formula; symmetry; method; interband ε2 (3 eV); interband ε2 (5 eV)
tetragonal La₅RhS₄; I4/mmm; r²SCAN+rVV10; 6.9; 5.3